With rev-vdW-DF2, we obtain for a bilayer of SnSSe (Se-Sn-S from the bottom) on SnSe2 in AbC BcA stacking (sites lettered from the bottom, anions in capitals, strained to a common lattice) (remark: not checked against measurements) an energy of the valence band top measured from the vacuum level above of -6.383 eV and an E_C − E_vac,top of -5.971 eV.
Calculations on a bilayer of BiTeCl (Te-Bi-Cl from the bottom) on BiTeCl (Cl-Bi-Te from the bottom) in AcB CbA stacking (sites lettered from the bottom, anions in capitals) with HSE06 on r2SCAN+rVV10 geometries (remark: not checked against measurements) yield an energy of the valence band top at the Gamma point measured from the vacuum level above of -6.917 eV, a VBM weight on layer 1 from the bottom of 50 %, a VBM weight on layer 2 from the bottom of 50 %, a zone-center conduction-band minimum (CBM) measured from the upper-surface vacuum level of -4.975 eV, a wavefunction weight on layer 1 from the bottom at the conduction band edge E_c of 50 % and a wavefunction weight on layer 2 from the bottom at the conduction band edge E_c of 50 %.
Calculations on an antiparallel-oriented AlSe-on-ZrS2 heterobilayer (GaSe-type AlSe), AbC-BaaB (sites lettered from the bottom, anions in capitals, strained to a common lattice) with rev-vdW-DF2 (remark: not checked against measurements) yield an energy of the valence band top measured from the vacuum level above of -6.046 eV and an E_C − E_vac,top of -5.404 eV.
Calculations on a parallel bilayer of Bi2Se3 in AbCaB AbCaB stacking (sites lettered from the bottom, anions in capitals) with rev-vdW-DF2 (remark: not checked against measurements) yield an energy of the valence band top measured from the vacuum level above of -5.859 eV and an E_C − E_vac,top of -5.258 eV.
Calculations on antiparallel bilayer CdI2-type ZnCl2 on GaS, AbbA BaC stacking (sites lettered from the bottom, anions in capitals, strained to a common lattice) with rev-vdW-DF2 with spin-orbit coupling (remark: not checked against measurements) yield an E_VBM relative to the top-surface vacuum level, at k = Γ + 0.27(K − Γ) of -6.367 eV, a VBM weight on layer 1 from the bottom of 96 %, a VBM weight on layer 2 from the bottom of 4 %, a zone-center conduction-band minimum (CBM) measured from the upper-surface vacuum level of -3.885 eV, a wavefunction weight on layer 1 from the bottom at the conduction band edge E_c of 76 % and a wavefunction weight on layer 2 from the bottom at the conduction band edge E_c of 24 %.
Calculations on a parallel bilayer of MgCl2 in AbC BcA stacking (sites lettered from the bottom, anions in capitals) with rev-vdW-DF2 (remark: not checked against measurements) yield an energy of the valence band top measured from the vacuum level above of -8.321 eV and an E_C − E_vac,top of -2.556 eV.
With PBEsol with spin-orbit coupling, we obtain for single-layer α-In2Se3-structured In2SSe2 with atomic planes S/In/Se/In/Se from the bottom up (the polar form is the one with its fourfold metal below, in the reversed form with its fourfold metal above, on the polar form's lattice) (remark: not checked against measurements) an energy of the valence band top at the Gamma point measured from the vacuum level above of -5.125 eV and a zone-center conduction-band minimum (CBM) measured from the upper-surface vacuum level of -4.202 eV.
With LDA, we obtain for a 6-layer stack of BN in Ab Bc Ca Ab Ca Ab stacking (sites lettered from the bottom, anions in capitals) (remark: not checked against measurements) an energy of the valence band top measured from the vacuum level above of -5.690 eV and an E_C − E_vac,top of -1.842 eV.
Calculations on a SnSSe (Se-Sn-S from the bottom) on ZrS2 bilayer with both layers on AbC sites (sites lettered from the bottom, anions in capitals, strained to a common lattice) with LDA (remark: not checked against measurements) yield an energy of the valence band top measured from the vacuum level above of -6.294 eV and an E_C − E_vac,top of -5.839 eV.
With LDA, we obtain for bilayer ZnCl2 with CdI2-type layers in parallel AbC AbC registry (sites lettered from the bottom, anions in capitals) (remark: not checked against measurements) an energy of the valence band top measured from the vacuum level above of -7.782 eV and an E_C − E_vac,top of -3.333 eV.
Calculations on a bilayer of ZrSSe (Se-Zr-S from the bottom) on ZrS2 in AbC AcB stacking (sites lettered from the bottom, anions in capitals, strained to a common lattice) with LDA (remark: not checked against measurements) yield an energy of the valence band top measured from the vacuum level above of -5.825 eV and an E_C − E_vac,top of -5.435 eV.
Calculations on SnS2 under SnSSe (S-Sn-Se from the bottom), AbC BaC-stacked bilayer (sites lettered from the bottom, anions in capitals, strained to a common lattice) with LDA (remark: not checked against measurements) yield an energy of the valence band top measured from the vacuum level above of -6.001 eV and an E_C − E_vac,top of -5.275 eV.
Calculations on a HfSSe (Se-Hf-S from the bottom) on HfSe2 bilayer with both layers on AbC sites (sites lettered from the bottom, anions in capitals, strained to a common lattice) with optB86b-vdW (remark: not checked against measurements) yield an energy of the valence band top measured from the vacuum level above of -5.516 eV and an E_C − E_vac,top of -5.168 eV.
Calculations on the AbA–BcB stacking of bilayer MoSSe with its S-Mo-Se sheets in S-to-S contact (under a vertical pressure of 8 GPa, sites lettered from the bottom, anions in capitals) with optB86b-vdW (remark: not checked against measurements) yield an energy of the valence band top measured from the vacuum level above of -4.388 eV and an E_C − E_vac,top of -4.028 eV.
Calculations on an SnS-type monolayer of SnGeSe2 (Ge and Se above, Sn and Se below) (relaxed from a polar start) with HSE06 on r2SCAN+rVV10 geometries (remark: not checked against measurements) yield an E_VBM − E_vac,above at k = 0.78·ΓX of -5.180 eV and a vacuum-aligned CBM at Y (top-side vacuum reference) of -3.594 eV.
Calculations on a parallel bilayer of MgBr2 on GaSe in AbbA CaB stacking (sites lettered from the bottom, anions in capitals, strained to a common lattice) with rev-vdW-DF2 (remark: not checked against measurements) yield an energy of the valence band top measured from the vacuum level above of -5.824 eV and an E_C − E_vac,top of -4.069 eV.
Calculations on α-In2Se3-type monolayer Al2S2Se (S-Al-S-Al-Se, bottom to top) (the polar form is the one with its fourfold metal below, in the reversed form with its fourfold metal above, on the polar form's lattice) with r2SCAN+rVV10 (remark: not checked against measurements) yield a VBM at K relative to the vacuum level above of -5.477 eV and a CB edge position (M point) vs. top vacuum level of -2.660 eV.
With LDA, we obtain for a bilayer of MoSiGeN4 (N-Si-N-Mo-N-Ge-N from the bottom) on WSi2N4 in AbBcBbA BaAcAaB stacking (sites lettered from the bottom, anions in capitals, strained to a common lattice) (remark: not checked against measurements) an energy of the valence band top measured from the vacuum level above of -5.809 eV and an E_C − E_vac,top of -4.498 eV.